amorphous indium gallium zinc oxide with an atomic ratio of In:Ga:Zn = 5:1:6, Zn atom (neighbours O at 1.92, 2.00, 2.08 and 2.20 Å; H at 1.87 Å; nearest metal Zn at 2.60 Å; 1.87 Å from the defect) at an O vacancy holding one H (charge 0; as H on metal; the missing O was bonded to 2 In and 2 Zn; nearest metals Zn at 1.9 Å, Zn at 2.1 Å, In at 2.1 Å, In at 2.3 Å and In at 3.7 Å)
functional: LAK on r2SCAN geometries
remark: not checked against measurements; a learned potential made the glass; the isotropic part lacks core polarization; this form is never the stable one in HSE06
a_iso(⁶⁷Zn): 22.3 MHz
⁶⁷Zn hyperfine coupling A_xx (smallest-magnitude principal value): 16.4 MHz
⁶⁷Zn hyperfine coupling A_yy (intermediate-magnitude principal value): 21.4 MHz
principal value of A(⁶⁷Zn) with the largest magnitude: 29.1 MHz